V_O with 2 added H near the a-SiO2/a-InGaZnO4 interface, d_int = 3.3 Å (in a-InGaZnO4, from interface #1)
functional: TASK
remark: one site in one model; the glass itself may hold the carrier; the passivant doesn't stay bonded at the defect; includes a wider rearrangement of the stack; an unsure charge correction; the same calculation in HSE06 missed its lab check
transition level above valence band of amorphous InGaZnO4 (+4/+2): 1.82 eV